First-principles data

We ran BEEF-vdW on rescaled rev-vdW-DF2 geometries on a single Ge dopant replacing a host atom 3.0 Å under the Mo(100) surface (remark: the same calculation in rev-vdW-DF2 missed its lab check on pure metals) and found that its Ge_Mo defect formation energy with chemical potentials from solid Ge and solid Mo is -0.03 eV and its ΔE_seg (this site minus the equivalent site at 4.6 Å depth) is -0.48 eV.